DFT results

Formula	Space group	System	Method	Remark	Result	expt.
alpha-NaS	-	biaxial ε∥ = +2.4%, (0001) plane	PBE+D3(BJ)	-	effective mass of electrons 0.38 mₑ	-
Ag2InSn	P3m1	-	GGA-PBEsol	-	lattice parameter a 3.260 Å; c-axis lattice parameter 18.15 Å; ρ 8.934 g/cm^3; avg. NN distance rNN 2.894 Å; shortest Sn–neighbor distance in the first coordination shell 2.923 Å; longest Sn bond length in the first coordination shell 3.260 Å	-
FeGeSi	Ima2	+1.8% shear strain between [001] and [100]	GGA-PBE	-	total magnetic moment per atom 0.34 μB per atom	-
BaSrZr2O6	Amm2	+1% uniaxial strain along [001], other dimensions held	HSE06@PBE	-	theoretical min. direct gap 5.447 eV	-
RuNiAl2	P4/mmm	+1.2% [001] uniaxial strain	LDA	-	volume per atom 12.3 Å^3/atom	-
InSb	Cmcm	-	r²SCAN	-	density of states N(E) averaged over approximately EF ± 0.4 eV 0.377 states/eV per atom; structural energy difference relative to the P4/mmm form -211.5 meV per atom	-
Zn3SSe2	I-4m2	-3% [001] uniaxial strain	r²SCAN	without LO-TO splitting	maximum zone-center phonon frequency (no LO-TO splitting) 298 cm-1	-
Be2Si	Fm-3m	+0.5% biaxial strain in the (001) plane	GGA-PBEsol	-	density of states N(E) averaged over approximately EF ± 0.2 eV 0.138 states/eV per atom; energy relative to the unstrained structure 0.111 meV per atom; average in-plane stress (σxx + σyy)/2 (tensile > 0) 0.546 GPa	-
Zr2SnO3	P-6m2	on the lattice of Zr2PbO3	r²SCAN	-	density of states N(E) averaged over approximately EF ± 0.2 eV 0.567 states/eV per atom	-
YLiOS	P3m1	-	r²SCAN	-	volume per atom 17.7 Å^3/atom	-
Bi2Te2ClI	P3m1	-	LDA	-	theoretical min. direct gap 0.943 eV	-
15R-SiC	R3m	-	PW91	-	theoretical VBM–CBM gap 1.98 eV	band gap 3.0 eV (15R, indirect)
K3As	Fm-3m	biaxial ε∥ = +2%, (110) plane	GGA-PBEsol	-	energy relative to the unstrained structure 2.577 meV per atom; average in-plane stress (σxx + σyy)/2 (tensile > 0) 0.627 GPa	-
WGeSi	Cmcm	-	LDA	-	volume per atom 14.0 Å^3/atom	-
LaRu2P2	I4/mmm	-2.4% biaxial strain in the (110) plane	CHGNet 0.3.0 (machine-learned potential)	-	energy relative to the unstrained structure 7.996 meV per atom; average in-plane stress (σxx + σyy)/2 (tensile > 0) -2.896 GPa	-
LiAg	Cmcm	-	TPSS	doubtful: it includes the strain energy of another functional's geometry	formation enthalpy -0.11 eV atom⁻¹	-